Calculated properties

r²SCAN+rVV10 predicts that C54-TiSi2(001), restructured from the clean surface, after adsorbing 23.0 F per nm² (surface area of 1.57 nm² per cell) (remark: a rebuilt layer, which a real surface needn't reach; r2SCAN+rVV10's magnetism here may be an artefact) has a number of back bonds broken in the simulation cell of 51.